TiWO4 (Cmmm)
functional: DFT (PBE)
Debye temperature from elastic constants: 575.2 K

WVSi4 (I41/amd)
functional: r2SCAN meta-GGA
ρ_calc: 7.365 g/cm3
mean NN distance: 2.572 Å
unit-cell edge length a: 4.487 Å
unit-cell edge length c: 15.55 Å
average distance from the V site to its 10 nearest neighbors: 2.584 Å